monoclinic lanthanum scandium indium telluride (LaSc2In3Te6) (Cm); PBEsol; heat of formation: -0.86 eV atom⁻¹
Ba2MgB2O6 (R-3m); r2SCAN+D4; total (electronic + ionic) dielectric constant: 11.1
trigonal SrSbBiO6 (P312); r2SCAN (remark: without LO-TO splitting); highest-frequency Γ mode without LO–TO splitting: 643 cm^-1
CuBiS2 (Pnma); r2SCAN; longest S bond length in the first coordination shell: 2.568 Å
monoclinic platinum telluride (PtTe5) (P2/m), +1.12% shear strain between [010] and [100]; PBEsol (remark: without LO-TO splitting); highest-frequency Γ mode without LO–TO splitting: 165 cm^-1
hexagonal KScPo2 (P6_3/mmc); HSE06; cell volume per atom: 35.2 Å³ per atom
tetragonal La-Cd-Cu compound La2CdCu (P4/mmm); PBEsol; heat of formation: -0.19 eV atom⁻¹
L12 Ag3In, +0.5% uniaxial strain along [111]; AM05; density of states within about 0.2 eV of the Fermi energy: 0.295 states/eV per atom; ⟨v_F⟩: 12.22 10⁵ m/s
triclinic C2INO (P-1), on the lattice of C2BrNO; LDA (remark: without LO-TO splitting); highest-frequency Γ mode without LO–TO splitting: 2240 cm^-1
orthorhombic MgCdSeS (Pmm2), -2.25% biaxial strain in the (001) plane, other dimensions held; PET-OMAD-S (machine-learned potential) (remark: without LO-TO splitting); highest-frequency Γ mode without LO–TO splitting: 284 cm^-1
monoclinic KNa2TlBrCl3 (Pm); PBEsol; bulk modulus: 22 GPa
cubic ordered Na0.5Li1.5O (Pn-3m); mBJ (remark: doubtful); hole eff. mass (directional harmonic avg.): 2.148 m_e
tetragonal Nb-W-Au compound Nb2WAu2 (I4/mmm); LAK; cell volume per atom: 18.1 Å³ per atom
monoclinic Rb2HOBr (P2_1/m); PBEsol; heat of formation: -1.55 eV atom⁻¹
orthorhombic titanium iron oxide (TiFeO3) (Amm2); SevenNet-0 (machine-learned potential); frequency of the lowest Γ-point optical mode (negative values denote imaginary frequencies): 40.45 cm^-1
K2AgSbO4 (I-4); r2SCAN (remark: doubtful); average high-frequency dielectric constant: 3.311; n_∞ (orientational average): 1.820